Calculated properties

PBEsol gives TaNb2Ga (space group P42/mmc) an E_f of -0.2 eV per atom.
r2SCAN gives ScMgAu2 (space group #123) an E_f of -0.8 eV per atom.
r2SCAN predicts that Ta2Zn3Al14Ge (space group #166) has an E_f of 0.0 eV per atom.
r2SCAN gives ScWMoB6 (space group #160) an E_f of -0.6 eV per atom.